Formula & Symmetry & System & Method & Remark & Energy relative to the P4/nmm structure [meV/atom] \\
\hline
S3 W1 & P4/ncc & - & r2SCAN & doubtful: it includes the strain energy of another functional's geometry & -258.1 \\
rhombohedral YOF & - & initial symmetry R3̄m & WC & doubtful: it includes the strain energy of another functional's geometry & -13.33 \\
Fe1 Se1 & Fm3̄m & - & rev-vdW-DF2 & not the ground state; doubtful & 364.1 \\